1. C26H18Br4CuN4O2 (P-1): r²SCAN+rVV10 shifted to the HSE06 gap computed onset energy in excess of the band gap Eg 0.03 eV, photon energy hν at the 10 per micron onset of direct absorption 3.62 eV, direct contribution to the absorption coefficient at 589 nm 0.54 per μm, maximum theoretical PV efficiency for a 0.5-micrometer-thick absorber (direct absorption only) 7.8 %
2. NpBr4Cl2 (P-1, no. 2): r²SCAN+rVV10 me* at 13° from b 5.9 m0, electron effective mass at 16° from the a axis 15 m0
3. Cu2MnSbO4 (P-3m1): r²SCAN+U imaginary part of the interband dielectric function at 0.5 eV 8.0, imaginary part of the interband dielectric function at 0.75 eV 3.1, imaginary part of the interband dielectric function at 1 eV 2.4, imaginary part of the interband dielectric function at 1.25 eV 4.5, imaginary part of the interband dielectric function at 1.5 eV 7.4, imaginary part of the interband dielectric function at 2 eV 4.0
4. Na5NpO4 (C2/m, no. 12): DFT (r2SCAN) computed smallest valence-to-conduction band separation at the same k-point 0.43 eV, computed energy gap including spin-orbit interaction 0.25 eV